Simulation summary

Q: What does LAK on r2SCAN geometries give for an O atom (bonded to 4 In; 3.72 Å from the defect) at interstitial H (charge +1; as a hydroxyl; nearest metals Zn at 2.4 Å, Zn at 2.5 Å, Ga at 2.6 Å, In at 2.8 Å and Zn at 2.8 Å) in amorphous InGaZnO4 (cooled at 270 K/ps) (remark: such values missed their lab check; a learned potential made the glass; includes a lasting rearrangement of the glass)?
A: The quadrupole coupling C_Q of ¹⁷O is 2.02 MHz.

Task: estimate the HSE06 on r2SCAN geometries result for an O atom (bonded to 3 Ga at 1.82 to 2.04 Å) in Ga2O3 in the amorphous state (defect-free, melt-quenched sample 1) (remark: such values missed their lab check; a learned potential made the glass).
Answer: quadrupole coupling C_Q of ¹⁷O 4.91 MHz

Task: estimate the DFT-r2SCAN result for an O atom (bonded to 3 In and 1 Zn; 3.72 Å from the defect) at interstitial H (charge +1; as a hydroxyl; nearest metals Zn at 2.4 Å, In at 2.5 Å, In at 2.7 Å, Ga at 3.0 Å and In at 3.0 Å) in In-Ga-Zn oxide (amorphous, 3:1:2 metal atomic ratio) (remark: such values missed their lab check; a learned potential made the glass; the sign means little, as η is near 1).
Answer: quadrupole coupling C_Q of ¹⁷O -2.63 MHz and field-gradient asymmetry η 0.96

Q: What does DFT-r2SCAN give for an O atom (neighbours In at 2.11 Å (which has 5 O), In at 2.17 Å (5 O), In at 2.20 Å (5 O); 2.7 Å from the defect) at interstitial H (charge -1; as H on metal; nearest metals Zn at 1.7 Å, In at 2.0 Å, In at 2.8 Å, In at 3.0 Å and Zn at 3.1 Å) in In-Ga-Zn oxide (amorphous, 5:1:6 metal atomic ratio) (remark: such values missed their lab check; a learned potential made the glass; usually not the lowest form at this charge)?
A: The quadrupole coupling C_Q of ¹⁷O is 3.28 MHz and the field-gradient asymmetry η is 0.66.

Q: What does LAK on r2SCAN geometries give for an O atom (neighbours Ga at 1.85 Å (which has 4 O), Ga at 1.90 Å (4 O), Zn at 2.19 Å (5 O), Ga at 2.26 Å (5 O); 3.11 Å from the defect) at an O vacancy holding one H (charge -1; as H on metal; the missing O was bonded to 1 Ga and 3 Zn; nearest metals Ga at 1.6 Å, Zn at 1.6 Å, Ga at 2.0 Å, Ga at 3.2 Å and Ga at 3.3 Å) in In-Ga-Zn oxide (amorphous, 1:3:2 metal atomic ratio) (remark: such values missed their lab check; a learned potential made the glass; it may ionize in a larger cell; metals trap two of the electrons, and in HSE06 such forms are almost never as stable as charge +1)?
A: The quadrupole coupling C_Q of ¹⁷O is 4.23 MHz and the field-gradient asymmetry η is 0.76.

Task: estimate the HSE06 on r2SCAN geometries result for an O atom (bonded to 2 In and 1 Ga; 1.68 Å from the defect) at interstitial H (charge +1; as a hydroxyl; nearest metals Zn at 2.4 Å, In at 2.6 Å, Zn at 2.6 Å, Ga at 2.7 Å and In at 2.8 Å) in amorphous In-Ga-Zn oxide (In:Ga:Zn = 2:1:1) (remark: such values missed their lab check; a learned potential made the glass; includes a lasting rearrangement of the glass).
Answer: quadrupole coupling C_Q of ¹⁷O 4.35 MHz